Simulation summary

compound & system & theory & remark & energy barrier measured from the isolated adsorbed reactants [eV] \\
\hline
reaction of adsorbed Rh(acac)3 with adsorbed O to Rh(acac)2* + CH$_{3}$C(O)$_{2}$CHC(CH$_{3}$)O* on Rh(100) & acac: acetylacetonate & optB88-vdW//rev-vdW-DF2 & the same calculation in rev-vdW-DF2 missed its lab check; the path may rise further; only an estimate, as no saddle converged & 0.81 \\